First-principles data

| Crystal | Space group | Method | Mean free path of electrons at 300 K in r2SCAN [nm] |
|---|---|---|---|
| Ir5Sn6Bi | I4mm | phonons alone in r2SCAN, at 300 K | 14.2 |
| Na2Ta3S6 | P-62m | phonons alone in r2SCAN, at 300 K | 3.9 |
| Sc2BC2 | I4/mmm | phonons alone in r2SCAN, at 300 K | 8.0 |
| TlBi | P2_1/m | phonons alone in r2SCAN, at 300 K | 2.7 |
| Pd2Ag11Zn7 | P4/mmm | phonons alone in r2SCAN, at 300 K | 13.9 |
| Mg2Hf3N5 | R-3m | phonons alone in r2SCAN, at 300 K | 3.0 |
| L10 NiZn | - | phonons alone in r2SCAN, at 300 K | 28.1 |
| ScHf3Be4Ge4 | P-6m2 | phonons alone in r2SCAN, at 300 K | 13.5 |
| CsY4BiTe4 | R-3m | phonons alone in r2SCAN, at 300 K | 5.1 |
| La2IrSi3 | P6/mmm | phonons alone in r2SCAN, at 300 K | 10.0 |
| LiC6 | Cmmm | phonons alone in r2SCAN, at 300 K | 27.7 |
| Tb2Ir2Ge | C2/c | phonons alone in r2SCAN, at 300 K | 2.1 |